When a Sb(0001) coating on La-terminated La2SiO5(010) (X1 oxyorthosilicate type) is calculated with r²SCAN+rVV10, the interfacial separation is 2.51 Å.

When Hf2Si on Si(111), with segregated Au is calculated with r2SCAN, the interfacial energy σ is 0.83 J/m².